{"compound": "hydroxylated α-cristobalite SiO₂(101) (single silanols, 4.9 OH/nm²)", "system": "band of the O-H stretch of hydrogen-bonded OH bonded to Si (2 modes per cell) at the reacting site before the step Hf-O-H* + InMe3 → Hf-O-InMe2* + CH4 (earlier: HfCl4 binds at O-H and loses Cl as HCl, then H2O replaces the grafted group's Cl with OH, releasing HCl (three times)), simulation cell of 1.6 nm²", "method": "rev-vdW-DF2", "remark": "not checked against measurements", "integrated IR absorption intensity per cell, polarised along the surface normal [km/mol]": 440}
{"compound": "H/Si(110) (H-capped everywhere but the reacting site)", "system": "band of the Si-H stretch of SiH bonded to Ge and two Si (one mode per cell) beside the reacting site before the step SiH4(g) → SiH3* + H* (at two bonded surface atoms (bare Ge and bare Ge)), simulation cell of 1.3 nm²", "method": "PBEsol", "remark": "not checked against measurements; rough, from few k-points", "absolute IR intensity A per cell (E ∥ surface, both directions summed) [km/mol]": 60}